Calculated properties

Fe7Pt2Ni5 [No. 123] | AM05 | net magnetic moment μ 1.6 μB per atom